Simulation summary

- Dy2O3 in Ia-3, interstitial Mo: r2SCAN distance from the Mo atom to its nearest neighbour, O (charge +6) 1.93 Å, distance from the Mo atom to its nearest neighbour, O (charge +5) 1.90 Å, distance from the Mo atom to its nearest neighbour, O (charge +4) 2.02 Å, distance from the Mo atom to its nearest neighbour, O (charge +3) 2.13 Å, distance from the Mo atom to its nearest neighbour, O (charge +2) 2.19 Å, distance from the Mo atom to its nearest neighbour, O (charge +1) 2.25 Å